First-principles data

compound & symmetry & system & theory & remark & result \\
\hline
amorphous In-Ga mixed oxide with a molar In-to-Ga ratio of 3:1 & - & O atom (bonded to 4 In; 3.47 Å from the defect) at an O vacancy (charge +2; the missing O was bonded to 3 In and 1 Ga; nearest metals In at 2.2 Å, Ga at 2.3 Å, In at 2.3 Å, In at 2.8 Å and Ga at 3.1 Å) & LAK on r²SCAN geometries & such values missed their lab check; a learned potential made the glass; the sign means little, as η is near 1 & ¹⁷O quadrupole coupling C_Q (eQV_zz/h) -3.39 MHz \\
RuAl & Pm-3m, no. 221 & free-standing 0.78 nm thick (111) film, 9-atomic-layer slab, Al termination on both surfaces, ordered F overlayer adsorbed on the upper one at a coverage of 6.5 atoms/nm², 300 K, current ∥ [10-1] & PBEsol on rescaled r²SCAN geometries & not checked against measurements & ballistic electrical conductance per unit width with a rigid -0.2 eV shift of the Fermi level 7.07 G₀/nm; ballistic electrical conductance per unit width with a rigid -0.1 eV shift of the Fermi level 6.01 G₀/nm; ballistic electrical conductance per unit width with a rigid +0.1 eV shift of the Fermi level 5.75 G₀/nm; ballistic electrical conductance per unit width with a rigid +0.2 eV shift of the Fermi level 5.80 G₀/nm \\
SiH4 on clean Cu(110) & - & not dissociated, surface concentration 0.93E14 cm-2 & r²SCAN+rVV10 & at best metastable, as a reacted form is lower in r2SCAN+rVV10 & adsorbate net charge from Bader analysis -0.09 e; adsorbate-induced work function change -0.10 eV \\
the reaction MoI4* + H* → MoI3* + HI* on Si-terminated Mo5Si3(110) & - & - & harmonic transition-state theory on rev-vdW-DF2 & this method missed its lab check on barriers; only an estimate, as no saddle converged & 200 °C forward rate constant per site at unit coverages, log10(k/s⁻¹) -1.4; 300 °C forward rate constant per site at unit coverages, log10(k/s⁻¹) 1.0; 400 °C forward rate constant per site at unit coverages, log10(k/s⁻¹) 2.8; base-10 logarithm of the per-site reverse rate constant in s⁻¹ at 300 °C and unit coverages -2.2 \\